Relaxed structures from a DFT study of Si at the coincidence interface of Ir(111) with bcc Ta(110)

They can include metastable forms and reference structures, such as a clean host or a free molecule. Learned potentials proposed many of the starting structures, and made any amorphous part.

A periodic cell (Ir72SiTa40), relaxed in r2SCAN with the first 22 atoms held:
113
Lattice="-4.078 7.0634 0 -6.7967 -7.0634 0 -0.947 -0.6161 22.7645" pbc="T T T"
Ta -8.378 -6.227 19.543
Ta -6.576 -2.019 19.515
Ta -7.019 0.836 19.543
Ta -5.216 5.044 19.515
Ta -5.884 -4.932 19.557
Ta -8.95 -3.5 19.553
Ta -9.434 -0.747 19.55
Ta -3.997 -0.747 19.55
Ta -4.524 2.131 19.557
Ta -7.591 3.563 19.553
Ir -7.077 -4.745 21.827
Ir -8.327 -2.372 21.829
Ir -5.56 -2.445 21.777
Ir -2.89 -2.372 21.829
Ir -2.92 2.25 21.818
Ir -8.357 2.25 21.818
Ir -5.717 2.318 21.827
Ir -4.201 4.618 21.777
Ir -7.022 -0.145 21.869
Ir -1.585 -0.145 21.869
Ir -9.772 0.006 21.919
Ir -4.335 0.006 21.919
Ir -7.425 -4.964 1.32
Ir -8.756 -2.609 1.326
Ir -6.054 -2.584 1.302
Ir -3.32 -2.613 1.317
Ir -10.136 -0.253 1.327
Ir -4.7 -0.252 1.317
Ir -7.452 -0.218 1.338
Ir -2.015 -0.215 1.333
Ir -8.807 2.147 1.331
Ir -6.073 2.099 1.326
Ir -3.365 2.155 1.341
Ir -4.693 4.485 1.297
Ir -6.07 -5.735 3.54
Ir -7.419 -3.375 3.539
Ir -4.701 -3.385 3.514
Ir -8.79 -1.026 3.525
Ir -6.072 -1.019 3.511
Ir -3.351 -1.031 3.502
Ir -7.435 1.338 3.523
Ir -4.711 1.338 3.517
Ir -1.981 1.345 3.514
Ir -6.058 3.69 3.532
Ir -3.348 3.706 3.532
Ir -4.717 6.04 3.516
Ir -7.434 -6.523 5.732
Ir -8.78 -4.155 5.735
Ir -6.066 -4.176 5.741
Ir -4.731 -1.861 5.659
Ir -10.157 -1.789 5.723
Ir -7.417 -1.791 5.739
Ir -2.006 -1.802 5.729
Ir -8.779 0.544 5.742
Ir -6.063 0.549 5.714
Ir -3.32 0.583 5.658
Ir -7.431 2.89 5.742
Ir -4.704 2.899 5.744
Ir -4.548 -0.341 7.711
Ir -7.426 -4.968 7.934
Ir -8.797 -2.558 7.881
Ir -6.057 2.171 7.949
Ir -4.729 4.486 7.907
Ir -6.075 -2.614 7.971
Ir -3.374 -2.62 7.968
Ir -7.475 -0.276 7.977
Ir -10.16 -0.212 7.966
Ir -1.988 -0.217 7.965
Ir -8.774 2.093 7.963
Ir -3.346 2.094 7.981
Si -5.667 0.326 9.452
Ir -3.338 3.839 9.999
Ir -7.586 -3.474 10.055
Ir -4.745 -3.427 10.189
Ir -4.811 6.07 10.21
Ir -6.094 -5.674 10.287
Ir -6.164 3.922 10.263
Ir -8.966 -0.964 10.443
Ir -3.666 -0.873 10.41
Ir -1.972 1.304 10.386
Ir -7.414 1.413 10.434
Ir -6.322 -1.422 10.696
Ir -4.621 1.839 10.743
Ta -7.357 -4.215 12.526
Ta -10.962 0.065 12.544
Ta -3.693 4.328 12.49
Ta -2.456 -1.382 12.596
Ta -4.94 -2.666 12.678
Ta -7.965 -1.367 12.74
Ta -5.507 0.104 12.662
Ta -8.617 1.515 12.657
Ta -3.025 1.461 12.741
Ta -6.155 2.852 12.684
Ta -5.957 -4.872 14.948
Ta -8.926 -3.479 14.859
Ta -5.113 4.984 14.907
Ta -6.473 -2.059 14.976
Ta -9.487 -0.64 14.955
Ta -4.014 -0.648 14.975
Ta -1.565 0.745 14.965
Ta -7.039 0.777 14.973
Ta -4.583 2.175 14.976
Ta -7.583 3.597 14.965
Ta -7.425 -4.189 17.218
Ta -5.005 -2.764 17.228
Ta -7.992 -1.356 17.218
Ta -2.541 -1.36 17.219
Ta -10.959 0.044 17.246
Ta -8.53 1.47 17.233
Ta -3.078 1.468 17.227
Ta -6.06 2.873 17.237
Ta -3.638 4.287 17.194
Ta -5.524 0.053 17.271

A slab (Ir72SiTa40), relaxed in r2SCAN with the first 22 atoms held:
113
Lattice="-4.078 7.0634 0 -6.7967 -7.0634 0 0 0 33.3" pbc="T T F"
Ta -5.884 -4.932 13.444
Ta -3.513 -3.5 13.44
Ta -6.576 -2.019 13.402
Ta -9.434 -0.747 13.437
Ta -3.997 -0.747 13.437
Ta -7.019 0.836 13.43
Ta -1.581 0.836 13.43
Ta -4.524 2.131 13.444
Ta -2.153 3.563 13.44
Ta -5.216 5.044 13.402
Ir -7.077 -4.745 15.714
Ir -8.327 -2.372 15.716
Ir -5.56 -2.445 15.664
Ir -2.89 -2.372 15.716
Ir -2.92 2.25 15.705
Ir -8.357 2.25 15.705
Ir -5.717 2.318 15.714
Ir -4.201 4.618 15.664
Ir -7.022 -0.145 15.756
Ir -1.585 -0.145 15.756
Ir -9.772 0.006 15.806
Ir -4.335 0.006 15.806
Ta -7.439 -4.192 6.504
Ta -4.983 -2.78 6.502
Ta -7.978 -1.367 6.506
Ta -2.541 -1.367 6.506
Ta -5.534 0.045 6.504
Ta -0.096 0.045 6.504
Ta -8.524 1.455 6.51
Ta -3.087 1.455 6.51
Ta -6.079 2.871 6.504
Ta -3.623 4.283 6.502
Ta -3.495 -3.487 8.745
Ta -2.135 3.576 8.745
Ta -5.938 -4.899 8.756
Ta -6.486 -2.076 8.753
Ta -9.477 -0.66 8.753
Ta -4.039 -0.66 8.752
Ta -7.023 0.751 8.755
Ta -1.585 0.751 8.755
Ta -4.579 2.165 8.756
Ta -5.127 4.987 8.752
Ta -7.416 -4.2 11.082
Ta -5.003 -2.776 11.067
Ta -7.987 -1.364 11.079
Ta -2.549 -1.365 11.079
Ta -5.526 0.041 11.103
Ta -0.089 0.041 11.103
Ta -8.524 1.462 11.087
Ta -3.086 1.461 11.087
Ta -6.057 2.863 11.082
Ta -3.643 4.287 11.066
Ir -5.674 -5.525 18.01
Ir -6.999 -3.19 17.964
Ir -4.269 -3.22 17.988
Ir -5.647 -0.86 17.997
Ir -8.397 -0.828 18.008
Ir -2.961 -0.826 18.011
Ir -7.02 1.487 17.997
Ir -4.315 1.538 18.015
Ir -1.583 1.488 17.993
Ir -2.908 3.844 17.988
Ir -5.641 3.871 17.97
Ir -4.287 6.201 17.993
Ir -7.016 -6.341 20.204
Ir -8.361 -3.982 20.203
Ir -5.649 -3.973 20.205
Ir -9.733 -1.636 20.205
Ir -7.016 -1.632 20.207
Ir -4.294 -1.638 20.206
Ir -1.576 -1.631 20.204
Ir -8.383 0.728 20.206
Ir -5.658 0.721 20.21
Ir -2.937 0.727 20.207
Ir -7.004 3.082 20.205
Ir -4.289 3.095 20.208
Ir -7.014 -4.767 22.425
Ir -8.372 -2.416 22.433
Ir -5.65 -2.413 22.433
Ir -2.933 -2.413 22.434
Ir -9.727 -0.057 22.431
Ir -7.008 -0.057 22.429
Ir -4.293 -0.056 22.432
Ir -1.575 -0.057 22.432
Ir -8.363 2.298 22.426
Ir -5.653 2.291 22.432
Ir -2.933 2.293 22.423
Ir -4.292 4.645 22.433
Ir -5.654 -5.565 24.636
Ir -7.014 -3.201 24.631
Ir -4.289 -3.196 24.635
Ir -8.386 -0.84 24.637
Ir -5.653 -0.848 24.64
Ir -2.918 -0.839 24.638
Ir -7.016 1.509 24.638
Ir -4.287 1.512 24.639
Ir -1.571 1.498 24.64
Ir -5.639 3.875 24.64
Ir -2.941 3.873 24.643
Ir -4.291 6.221 24.644
Ir -8.37 -3.983 26.813
Ir -5.645 -3.974 26.805
Ir -7.006 -1.625 26.806
Ir -4.301 -1.624 26.807
Ir -8.348 0.736 26.803
Ir -5.655 0.721 26.806
Ir -2.951 0.738 26.805
Ir -7.019 3.073 26.808
Ir -4.297 3.055 26.803
Ir -7.009 -6.248 26.879
Ir -9.66 -1.671 26.88
Ir -1.649 -1.672 26.88
Si -4.297 6.223 28.536

A slab (Ir72SiTa40), relaxed in r2SCAN with the first 22 atoms held:
113
Lattice="-4.078 7.0634 0 -6.7967 -7.0634 0 0 0 33.3" pbc="T T F"
Ta -5.884 -4.932 13.444
Ta -3.513 -3.5 13.44
Ta -6.576 -2.019 13.402
Ta -9.434 -0.747 13.437
Ta -3.997 -0.747 13.437
Ta -7.019 0.836 13.43
Ta -1.581 0.836 13.43
Ta -4.524 2.131 13.444
Ta -2.153 3.563 13.44
Ta -5.216 5.044 13.402
Ir -7.077 -4.745 15.714
Ir -8.327 -2.372 15.716
Ir -5.56 -2.445 15.664
Ir -2.89 -2.372 15.716
Ir -2.92 2.25 15.705
Ir -8.357 2.25 15.705
Ir -5.717 2.318 15.714
Ir -4.201 4.618 15.664
Ir -7.022 -0.145 15.756
Ir -1.585 -0.145 15.756
Ir -9.772 0.006 15.806
Ir -4.335 0.006 15.806
Ta -7.439 -4.194 6.504
Ta -4.982 -2.782 6.501
Ta -7.978 -1.368 6.505
Ta -2.541 -1.368 6.505
Ta -5.533 0.044 6.504
Ta -0.096 0.043 6.504
Ta -8.524 1.454 6.509
Ta -3.087 1.454 6.509
Ta -6.08 2.87 6.504
Ta -3.624 4.282 6.501
Ta -3.495 -3.488 8.744
Ta -2.135 3.575 8.744
Ta -5.938 -4.9 8.755
Ta -6.485 -2.077 8.752
Ta -9.477 -0.661 8.752
Ta -4.039 -0.661 8.752
Ta -7.023 0.75 8.755
Ta -1.585 0.75 8.755
Ta -4.579 2.164 8.755
Ta -5.127 4.986 8.752
Ta -7.417 -4.201 11.081
Ta -5.003 -2.777 11.066
Ta -7.986 -1.366 11.078
Ta -2.549 -1.365 11.079
Ta -5.526 0.041 11.102
Ta -0.089 0.04 11.102
Ta -8.524 1.46 11.088
Ta -3.086 1.46 11.087
Ta -6.058 2.863 11.081
Ta -3.643 4.287 11.066
Ir -5.675 -5.524 18.011
Ir -7.001 -3.19 17.972
Ir -4.269 -3.22 17.99
Ir -5.646 -0.863 17.996
Ir -8.398 -0.829 18.01
Ir -2.962 -0.828 18.006
Ir -7.021 1.488 17.995
Ir -4.315 1.539 18.011
Ir -1.583 1.488 17.992
Ir -2.91 3.844 17.988
Ir -5.641 3.872 17.966
Ir -4.287 6.201 17.993
Ir -7.017 -6.341 20.203
Ir -8.366 -3.987 20.201
Ir -5.647 -3.973 20.208
Ir -9.735 -1.636 20.205
Ir -7.016 -1.63 20.216
Ir -4.292 -1.634 20.205
Ir -1.578 -1.63 20.204
Ir -8.379 0.73 20.201
Ir -5.657 0.726 20.205
Ir -2.942 0.728 20.202
Ir -6.999 3.079 20.204
Ir -4.293 3.09 20.207
Ir -7.014 -4.769 22.428
Ir -8.365 -2.41 22.426
Ir -5.656 -2.419 22.416
Ir -2.933 -2.411 22.434
Ir -9.729 -0.059 22.43
Ir -7.012 -0.054 22.433
Ir -4.29 -0.06 22.431
Ir -1.575 -0.058 22.43
Ir -8.369 2.293 22.43
Ir -5.654 2.297 22.438
Ir -2.931 2.295 22.429
Ir -4.292 4.65 22.431
Ir -5.643 -5.546 24.637
Ir -7.011 -3.2 24.64
Ir -4.297 -3.193 24.613
Ir -5.652 -0.854 24.614
Ir -8.366 -0.839 24.642
Ir -2.941 -0.848 24.645
Ir -1.584 1.509 24.635
Ir -2.929 3.869 24.612
Ir -4.295 6.214 24.637
Ir -7 1.517 24.654
Ir -4.306 1.517 24.653
Ir -5.651 3.853 24.655
Ir -7.011 -6.328 26.803
Ir -8.378 -3.982 26.799
Ir -5.65 -3.982 26.801
Ir -9.729 -1.635 26.799
Ir -7.012 -1.629 26.801
Ir -4.298 -1.627 26.798
Ir -1.574 -1.595 26.811
Ir -8.4 0.71 26.809
Ir -2.905 0.711 26.811
Ir -5.654 0.693 26.896
Ir -7.039 3.098 26.897
Ir -4.269 3.099 26.898
Si -5.654 2.292 28.629

A slab (Ir71SiTa40), relaxed in r2SCAN with the first 22 atoms held:
112
Lattice="-4.078 7.0634 0 -6.7967 -7.0634 0 0 0 33.3" pbc="T T F"
Ta -5.884 -4.932 13.444
Ta -3.513 -3.5 13.44
Ta -6.576 -2.019 13.402
Ta -9.434 -0.747 13.437
Ta -3.997 -0.747 13.437
Ta -7.019 0.836 13.43
Ta -1.581 0.836 13.43
Ta -4.524 2.131 13.444
Ta -2.153 3.563 13.44
Ta -5.216 5.044 13.402
Ir -7.077 -4.745 15.714
Ir -8.327 -2.372 15.716
Ir -5.56 -2.445 15.664
Ir -2.89 -2.372 15.716
Ir -2.92 2.25 15.705
Ir -8.357 2.25 15.705
Ir -5.717 2.318 15.714
Ir -4.201 4.618 15.664
Ir -7.022 -0.145 15.756
Ir -1.585 -0.145 15.756
Ir -9.772 0.006 15.806
Ir -4.335 0.006 15.806
Ta -7.439 -4.192 6.503
Ta -4.983 -2.781 6.501
Ta -7.978 -1.367 6.506
Ta -2.541 -1.367 6.505
Ta -5.533 0.044 6.505
Ta -0.096 0.044 6.504
Ta -8.524 1.454 6.51
Ta -3.087 1.454 6.51
Ta -6.079 2.871 6.504
Ta -3.623 4.282 6.501
Ta -3.495 -3.488 8.745
Ta -2.135 3.576 8.744
Ta -5.938 -4.899 8.755
Ta -6.485 -2.077 8.753
Ta -9.477 -0.661 8.753
Ta -4.039 -0.661 8.752
Ta -7.023 0.751 8.756
Ta -1.585 0.751 8.755
Ta -4.578 2.164 8.756
Ta -5.127 4.987 8.752
Ta -7.416 -4.201 11.081
Ta -5.003 -2.778 11.067
Ta -7.987 -1.365 11.079
Ta -2.55 -1.365 11.079
Ta -5.526 0.04 11.102
Ta -0.089 0.04 11.102
Ta -8.523 1.46 11.087
Ta -3.086 1.46 11.087
Ta -6.057 2.863 11.082
Ta -3.643 4.287 11.066
Ir -5.674 -5.522 18.01
Ir -7 -3.19 17.966
Ir -4.269 -3.216 17.995
Ir -5.647 -0.863 18.004
Ir -8.398 -0.826 18.009
Ir -2.961 -0.827 18.006
Ir -7.021 1.489 17.992
Ir -4.315 1.541 18.013
Ir -1.584 1.489 17.991
Ir -2.91 3.845 17.991
Ir -5.64 3.874 17.967
Ir -4.287 6.202 17.993
Ir -7.017 -6.339 20.201
Ir -8.363 -3.986 20.201
Ir -5.65 -3.973 20.204
Ir -9.736 -1.635 20.205
Ir -7.02 -1.631 20.213
Ir -4.294 -1.633 20.216
Ir -1.573 -1.63 20.205
Ir -8.379 0.731 20.206
Ir -5.659 0.726 20.205
Ir -2.94 0.733 20.201
Ir -7.002 3.079 20.203
Ir -4.289 3.091 20.213
Ir -7.014 -4.765 22.427
Ir -8.361 -2.406 22.415
Ir -5.655 -2.416 22.44
Ir -2.945 -2.407 22.416
Ir -9.73 -0.06 22.433
Ir -7.01 -0.053 22.438
Ir -4.293 -0.069 22.414
Ir -1.576 -0.059 22.429
Ir -8.368 2.299 22.435
Ir -5.655 2.298 22.428
Ir -2.931 2.295 22.433
Ir -4.293 4.651 22.436
Ir -5.651 -5.552 24.64
Ir -7.016 -3.194 24.631
Ir -4.285 -3.184 24.638
Ir -8.372 -0.848 24.636
Ir -5.646 -0.841 24.648
Ir -2.941 -0.846 24.622
Ir -7.002 1.516 24.644
Ir -4.293 1.526 24.645
Ir -1.577 1.511 24.64
Ir -2.944 3.858 24.642
Ir -4.295 6.213 24.649
Ir -5.642 3.858 24.657
Si -4.301 3.076 26.73
Ir -7.02 -6.337 26.825
Ir -8.338 -3.978 26.812
Ir -5.657 -3.979 26.81
Ir -9.746 -1.649 26.812
Ir -7.026 -1.622 26.81
Ir -4.27 -1.613 26.809
Ir -1.582 -1.594 26.82
Ir -8.364 0.71 26.817
Ir -2.907 0.71 26.817
Ir -5.653 0.766 26.821
Ir -7.057 3.06 26.819

A slab (Ir72SiTa40), relaxed in r2SCAN with the first 22 atoms held:
113
Lattice="-4.078 7.0634 0 -6.7967 -7.0634 0 0 0 33.3" pbc="T T F"
Ta -5.884 -4.932 13.444
Ta -3.513 -3.5 13.44
Ta -6.576 -2.019 13.402
Ta -9.434 -0.747 13.437
Ta -3.997 -0.747 13.437
Ta -7.019 0.836 13.43
Ta -1.581 0.836 13.43
Ta -4.524 2.131 13.444
Ta -2.153 3.563 13.44
Ta -5.216 5.044 13.402
Ir -7.077 -4.745 15.714
Ir -8.327 -2.372 15.716
Ir -5.56 -2.445 15.664
Ir -2.89 -2.372 15.716
Ir -2.92 2.25 15.705
Ir -8.357 2.25 15.705
Ir -5.717 2.318 15.714
Ir -4.201 4.618 15.664
Ir -7.022 -0.145 15.756
Ir -1.585 -0.145 15.756
Ir -9.772 0.006 15.806
Ir -4.335 0.006 15.806
Si -5.934 -4.893 4.942
Ta -4.986 -2.786 6.406
Ta -0.091 0.06 6.406
Ta -7.65 -4.099 6.518
Ta -7.979 -1.368 6.493
Ta -2.539 -1.366 6.458
Ta -5.508 0.061 6.48
Ta -8.312 1.359 6.528
Ta -3.117 1.406 6.504
Ta -6.047 2.923 6.495
Ta -3.652 4.268 6.481
Ta -3.493 -3.486 8.728
Ta -6.479 -2.081 8.742
Ta -9.486 -0.655 8.741
Ta -4.032 -0.67 8.736
Ta -1.588 0.749 8.74
Ta -5.135 4.996 8.737
Ta -5.939 -4.898 8.753
Ta -6.986 0.731 8.82
Ta -4.578 2.165 8.775
Ta -2.173 3.597 8.809
Ta -7.409 -4.203 11.086
Ta -5.005 -2.785 11.058
Ta -7.988 -1.364 11.075
Ta -2.549 -1.365 11.071
Ta -5.512 0.03 11.109
Ta -0.087 0.052 11.094
Ta -8.532 1.468 11.091
Ta -3.08 1.469 11.089
Ta -6.064 2.857 11.084
Ta -3.661 4.3 11.072
Ir -5.674 -5.524 18.011
Ir -7 -3.191 17.966
Ir -4.269 -3.219 17.991
Ir -5.647 -0.862 17.995
Ir -8.398 -0.828 18.009
Ir -2.96 -0.827 18.009
Ir -7.021 1.488 17.994
Ir -4.315 1.539 18.011
Ir -1.583 1.488 17.994
Ir -2.909 3.844 17.99
Ir -5.64 3.873 17.966
Ir -4.287 6.202 17.995
Ir -7.016 -6.34 20.204
Ir -8.362 -3.983 20.203
Ir -5.649 -3.972 20.206
Ir -9.732 -1.636 20.206
Ir -7.015 -1.63 20.208
Ir -4.295 -1.636 20.206
Ir -1.578 -1.63 20.208
Ir -8.379 0.728 20.206
Ir -5.657 0.723 20.205
Ir -2.941 0.729 20.206
Ir -7.003 3.081 20.204
Ir -4.29 3.091 20.206
Ir -7.012 -4.766 22.427
Ir -8.371 -2.413 22.435
Ir -5.651 -2.414 22.432
Ir -2.933 -2.413 22.435
Ir -9.729 -0.058 22.431
Ir -7.011 -0.057 22.432
Ir -4.292 -0.058 22.431
Ir -1.573 -0.057 22.432
Ir -8.369 2.296 22.431
Ir -5.653 2.297 22.426
Ir -2.931 2.296 22.431
Ir -4.291 4.649 22.432
Ir -5.652 -5.552 24.639
Ir -7.01 -3.198 24.64
Ir -4.291 -3.198 24.642
Ir -8.372 -0.844 24.64
Ir -5.652 -0.844 24.64
Ir -2.934 -0.843 24.64
Ir -7.011 1.511 24.638
Ir -4.292 1.512 24.639
Ir -1.573 1.511 24.638
Ir -5.651 3.865 24.64
Ir -2.932 3.865 24.642
Ir -4.292 6.22 24.641
Ir -7.012 -6.334 26.81
Ir -8.372 -3.982 26.811
Ir -5.653 -3.981 26.811
Ir -9.732 -1.626 26.811
Ir -7.013 -1.628 26.811
Ir -4.295 -1.626 26.811
Ir -1.575 -1.628 26.811
Ir -8.369 0.727 26.81
Ir -5.653 0.73 26.81
Ir -2.932 0.727 26.81
Ir -7.012 3.081 26.811
Ir -4.294 3.082 26.811
